Computed values

| Formula | Space group | System | Method | Remark | Hole eff. mass (directional harmonic avg.) [m_e] |
|---|---|---|---|---|---|
| AuSbSSe | No. 160 | at p = 2 GPa | PBEsol | - | 0.439 |
| ScGaO3 | No. 8 | (010) biaxial strain, ε = -1.6% | PBE | doubtful | 2.255 |